Simulation summary

SrPb2SnTe4 in P2/m / hybrid DFT (HSE06) / heat of formation -0.77 eV per atom
ordered BaMgTe0.5Se1.5 in Pm / DFT (r2SCAN) / calculated density 4.881 g/cm^3 / nearest-neighbor distance averaged over all atoms 2.931 Å / lattice parameter along the a axis 7.433 Å / cell length b 4.266 Å / cell parameter along the c axis 7.777 Å / lattice angle β of the conventional cell 108.4 degrees
Y2MnFe3Al4C2 in Fmmm / DFT (r2SCAN) / volume per atom 13.7 A^3/atom
inverse Heusler Ti2CoGa / PBEsol+DMFT / maximum long-time d-shell magnetic moment in the paramagnetic phase 1.022 μ_B / maximum short-time (τ = 0) d-shell moment 1.858 μ_B / quasiparticle mass enhancement factor m*/mb 1.820
HfRuCoZn in F-43m / HSEsol / density of states N(E) averaged over approximately EF ± 0.2 eV 0.527 states/eV per atom / average Fermi velocity 5.381 10⁵ m/s / G_Hill 76.17 GPa / E_Hill 202.6 GPa / elastic tensor component C11 287.3 GPa / elastic tensor component C12 154.7 GPa
ordered CaZn0.25Hg0.75As in P1 / DFT-PBEsol / G_Hill 23.12 GPa / E_Hill 60.51 GPa / maximum zone-centre phonon frequency ω_max of the modelled cell 215.2 cm^-1 / ΔE_mix vs. C2/m CaZnAs and C2/m CaHgAs -7.533 meV atom⁻¹ / VRH Poisson's ratio 0.309 / longitudinal wave velocity of the polycrystalline aggregate 3.602 km/s
VW4 in R-3m / PET-OMAD-S (machine-learned potential) / lowest ω_opt(Γ) (< 0 if imaginary) 154.8 cm^-1
ordered LiGaSe1.5Te0.5 in C2 / DD-r2SCANH+SOC / theoretical band-gap energy 3.32 eV
Al2STe2 in Imm2 / MGGAC / conduction-band effective mass 0.40 m_0
RbLi2InBr6 in R-3 / r2SCAN+D3(BJ)-ATM / heat of formation -1.68 eV per atom
CdHgZn2S4 in P-42m / PET-MAD-S 1.6 (machine-learned potential) / heat of formation -0.76 eV per atom
Co4Rh in I4/m, (001) in-plane biaxial strain of +2%, no out-of-plane cell relaxation / DFT (r2SCAN) / density of states N(E) averaged over approximately EF ± 0.2 eV 0.760 states/eV per atom / electron spin polarization in an energy window around EF -62.67 % / largest on-site spin moment 2.042 μ_B / energy difference ΔE with respect to the unstrained lattice 12.09 meV atom⁻¹ / avg. in-plane stress (+ = tension) 8.074 GPa
Co2MnNiB2 in Fmm2, [001]–[100] shear strain: +0.75% / DFT (r2SCAN) / theoretical band-gap energy 0.00 eV
Hf3MoC4 in Cmmm / hybrid DFT (HSE06) / heat of formation -0.75 eV per atom
CdZn2STe2 in I-4m2 / optB88-vdW / theoretical direct gap Eg,dir 0.670 eV
CrRu5 in Cmmm / DFT (r2SCAN) / bulk modulus 321 GPa
La2NiZn in Amm2 / DFT-PBEsol / S-wave velocity of the polycrystalline material 1.001 km/s / ΘD (elastic) 117.2 K
MgHfF6 in Fm-3m / DFT-PBEsol / conduction-band effective mass 0.61 m_0
Mg2ZnO3 in Cc, (001) in-plane biaxial strain of +2.4%, no out-of-plane cell relaxation / DFT-PBEsol / lowest ω_opt(Γ) (< 0 if imaginary) 119.7 cm^-1 / average ε∞ 3.603 / directionally averaged long-wavelength refractive index 1.898
Hf2Sn in I4/mcm, lattice fixed to that of Hf2Ge / DFT-PBEsol / density of states N(E) averaged over approximately EF ± 0.2 eV 0.322 states/eV per atom / isotropically averaged Drude plasma energy 3.640 eV / ħω_p,ab 2.943 eV / intraband plasma frequency ωp (E ∥ c) 4.735 eV / orientation-averaged ρλ product 22.48 10⁻¹⁶ Ω m² / product of resistivity and electron mean free path in the ab plane 31.53 10⁻¹⁶ Ω m²
BaSrAsBr in R3m / r2SCAN+D3(BJ)-ATM / maximum zone-centre phonon frequency ω_max of the modelled cell 157.7 cm^-1
Al4CO4 in I-4 / DFT-PBEsol / ΘD (elastic) 670.3 K
AgCdGaSe3 in Cm / PET-OMat-S (machine-learned potential) (remark: without LO-TO splitting) / ω_max(Γ) 246 cm^-1
Ti2NbC in C2/m / DFT (r2SCAN) / lattice parameter along the a axis 5.128 Å / cell length b 3.058 Å / cell parameter along the c axis 7.512 Å / calculated density 5.829 g/cm^3 / nearest-neighbor distance averaged over all atoms 2.286 Å / lattice angle β of the conventional cell 103.9 degrees